Simulation summary

* CdHgSSe (space group R3m), (11-20) surface, 8.5 Å film: SCAN electron affinity 4.55 eV
* TiNbCo4 (space group F-43m), Cr substituting for Nb, 1 in 4: PBE (remark: doubtful) net spin moment of the cell 7.638 μB
* VTaC2 (space group P4/mmm), neutral interstitial N, 32-atom cell: PBEsol density of states within about 0.4 eV of the Fermi level 0.438 states/eV per atom
* SmRbS2(11-20) surface (space group R-3m), 6.2 Å film: PBEsol mean distance to the nearest neighbour 2.835 Å, distance between the film's outermost nuclei 4.514 Å, shortest distance between two atoms 2.650 Å
* SnO (space group Pmn21), sheet, 2 layers: rev-vdW-DF2 (remark: doubtful) hole mass (harmonic mean over directions) 3.284 m_e
* Mo3Ni (space group Pm-3m): EAM (force field) volume 15.8 Å³ per atom
* InBiSe3 (space group R3m), free-standing 2D crystal, 1 layer: RPBE+D3(BJ) (remark: doubtful) ionization potential 5.63 eV
* SnZrSr2O6(100) surface (space group P4/mbm), 8.7 Å film: PBE mean distance to the nearest neighbour 2.128 Å, distance between the film's outermost nuclei 7.878 Å, shortest distance between two atoms 1.934 Å